Calculated properties

At the r2SCAN level, the Rh-Ga compound RhGa [No. 198] shows a lattice constant a of 4.822 Å, a density of 10.23 g/cm³, a mean distance to the nearest neighbour of 2.516 Å and a mean distance from Ga to its 13 nearest neighbours of 2.770 Å.
According to HSE06, Bi replacing Ba (Bi_{Ba}) (8-fold site) in Ba2TiO4 (barium orthotitanate) [No. 14] (1 in 8) has a lattice constant a of 6.258 Å, a lattice constant b of 7.697 Å, a lattice constant c of 12.26 Å, a mean distance from the doped site to its 8 nearest neighbours of 2.891 Å and a change in volume per atom of 0.944 %.
According to r2SCAN, the hafnium molybdenum germanide Hf2Mo3Ge4 [No. 14] has a lattice constant a of 6.834 Å, a lattice constant b of 6.843 Å and a lattice constant c of 6.708 Å.
At the r2SCAN level, P replacing S (P_{S}) in S4Sn3Te4Ti [No. 12] (1 in 12) shows a lattice constant a of 12.78 Å, a lattice constant b of 8.722 Å, a lattice constant c of 7.200 Å, a mean distance from the doped site to its 3 nearest neighbours of 2.555 Å and a change in volume per atom of -0.291 %.
According to r2SCAN, Cu replacing Ni (Cu_{Ni}) (site 2 of 2) in trilayer nickelate La438 (1 in 6) has a lattice constant a of 3.964 Å, a lattice constant c of 26.12 Å, a mean distance from the doped site to its 4 nearest neighbours of 2.039 Å and a change in volume per atom of 0.313 %.
At the r2SCAN+D3(BJ) level, Bi5S3SbTe6 [No. 8] shows a lattice constant a of 22.07 Å, a lattice constant b of 4.248 Å, a lattice constant c of 11.31 Å, a density of 7.021 g/cm³, a mean distance to the nearest neighbour of 2.935 Å and a β of the conventional cell of 115.2 °.
According to r2SCAN, Pt substituting for Rh in RhBO3 [R-3c] (1 in 8) has a lattice constant a of 4.670 Å, a lattice constant c of 14.53 Å, a mean distance from the doped site to its 6 nearest neighbours of 2.080 Å and a change in volume per atom of 1.274 %.
According to HSE06+D3, ordered Sn0.5Ge0.5SSe [No. 8] has a lattice constant a of 13.80 Å, a lattice constant b of 3.613 Å, a lattice constant c of 6.266 Å, a density of 4.915 g/cm³, a mean distance to the nearest neighbour of 2.493 Å and a β of the conventional cell of 116.6 °.
At the r2SCAN level, Zn replacing Cu (Zn_{Cu}) in rhombohedral cuprous ferrite (25% Zn) shows a lattice constant a of 3.022 Å and a mean distance from the doped site to its 2 nearest neighbours of 1.806 Å.
According to r2SCAN, Au replacing Cu (Au_{Cu}) in Y-Rh-Cu compound Y2Rh3Cu [No. 166] (25% Au) has a lattice constant a of 5.403 Å, a lattice constant c of 12.44 Å, a mean distance from the doped site to its 6 nearest neighbours of 2.670 Å and a change in volume per atom of 1.572 %.
According to HSE06, Se replacing Be (Se_{Be}) in β-beryllia (1 in 16) has a lattice constant a of 4.748 Å, a lattice constant c of 2.710 Å, a mean distance from the doped site to its 4 nearest neighbours of 2.115 Å and a change in volume per atom of 7.662 %.
According to r2SCAN, Al substituting for Ga in Cu7GaSi2 [I4/mmm] (1 in 5) has a lattice constant a of 3.986 Å, a lattice constant c of 16.51 Å, a mean distance from the doped site to its 12 nearest neighbours of 2.613 Å and a change in volume per atom of -0.034 %.
At the r2SCAN level, the lead ruthenium zirconium oxide PbRu2ZrO6 [No. 146] shows a lattice constant a of 5.489 Å and a lattice constant c of 14.05 Å.
At the r2SCAN level, Fe replacing Zn (Fe_{Zn}) (site 2 of 2) in calcium zinc oxide CaZn2O3 [No. 156] (1 in 8) shows a lattice constant a of 3.381 Å, a lattice constant c of 8.313 Å, a mean distance from the doped site to its 4 nearest neighbours of 1.994 Å and a change in volume per atom of 0.564 %.
At the r2SCAN level, Al replacing In (Al_{In}) in AgInSe2 (silver indium diselenide) [No. 166] (1 in 7) shows a lattice constant a of 3.932 Å, a lattice constant c of 19.93 Å, a mean distance from the doped site to its 6 nearest neighbours of 2.617 Å and a change in volume per atom of -1.458 %.
At the r2SCAN level, Ag replacing Au (Ag_{Au}) in cobalt gold silicide Co2AuSi4 [No. 166] (1 in 4) shows a lattice constant a of 3.690 Å, a lattice constant c of 24.73 Å, a mean distance from the doped site to its 8 nearest neighbours of 2.727 Å and a change in volume per atom of 0.819 %.